Computed values

NiCl2(10-14), top Ni atom (originally bonded to 5 Cl) carrying 2 CH3CN, 1.44 nm² cell
functional: r2SCAN+rVV10
Bader charge of the Ni atom: 1.25 e
total Bader charge of the ligands: 0.14 e
outward displacement of the Ni atom: 1.00 Å
length of the Ni atom's shortest bond to the surface: 2.22 Å
number of the Ni atom's remaining bonds to the surface: 2